Calculations on a surface Au atom (bonded to 9 Au, and to Cl of the adsorbate; level with the adsorbate-free surface's top heavy atom; one of 5 alike) beside the adsorbed product of the step MoCl5 → MoCl4* + Cl* on bare (111)-oriented gold surface (areal coverage of 0.86 per square nanometer) with r2SCAN ΔSCF on r2SCAN+rVV10 geometries (remark: its lab check passed, but had no case like this; the real surface's full reconstruction is left out; the product may have lower forms) yield a core-level Au 4f7/2 binding energy (from the Fermi level, calibrated to one measured line) of 83.57 eV, a core-level Au 4f7/2 binding-energy shift (relative to the substrate's own line) of -0.37 eV, an initial-state part of the Au 4f7/2 shift (relative to the substrate's own line) of -0.36 eV and a final-state (screening) part of the Au 4f7/2 shift (relative to the substrate's own line) of -0.01 eV.